First-principles data

Compound	Symmetry	Functional	Plasma energy [eV]	rms electron group velocity at E$_{F}$ [×10⁵ m/s]	Product of resistivity and mean free path [×10⁻¹⁶ Ω m²]	Smallest intraband plasma frequency [eV]	Maximum plasma energy ħω_p [eV]	ρ × λ (best axis) [×10⁻¹⁶ Ω m²]
ScZr$_{2}$Zn	Immm	r²SCAN	3.65	3.47	14.1	2.97	4.33	10.4
Y$_{2}$Zn$_{3}$Ge	Fmmm	r²SCAN	3.51	4.09	17.7	2.96	3.99	13.4
TaV$_{5}$C$_{3}$	C2/m	r²SCAN	3.55	2.94	12.0	3.26	3.85	10.6
Mg$_{4}$RhGa	C2/c	r²SCAN	3.73	5.24	20.2	3.21	4.05	16.6
La$_{5}$RhZn$_{4}$	P4/mmm	r²SCAN	3.37	3.65	17.5	2.55	3.71	14.5
MnIrS$_{3}$	R$\bar{3}$	r²SCAN	1.79	2.68	44.7	1.54	1.90	40.4
Sc$_{8}$Ru$_{2}$Ag	Imm2	r²SCAN	1.76	1.82	32.1	1.24	2.41	18.2
Pd$_{12}$CuBi$_{3}$	P4/mmm	r²SCAN	2.11	2.52	34.2	1.82	2.24	31.2
BaSrAuSi$_{3}$	Fmmm	r²SCAN	1.32	3.21	98.9	1.03	1.70	63.4
YNi$_{3}$P$_{2}$	C2/m	r²SCAN	2.24	2.25	23.9	1.82	2.83	16.6
Ba$_{2}$PtGa	P2$_{1}$/m	r²SCAN	2.98	3.62	22.2	1.85	4.31	12.4
BaAlSn3	Cmcm	r²SCAN	4.95	9.01	19.7	1.57	5.97	13.7
LuHfH4	P4/mmm	r²SCAN	3.92	6.78	22.4	2.33	4.51	17.5
HfIr$_{3}$Al$_{2}$	P4/mmm	r²SCAN	5.76	9.19	14.3	5.58	6.10	13.8
Y2ScRu	Imm2	r²SCAN	3.26	3.40	16.6	2.59	3.64	12.6
Mg$_{12}$InGa$_{3}$	P4/mmm	r²SCAN	7.27	10.6	10.3	7.03	7.38	9.90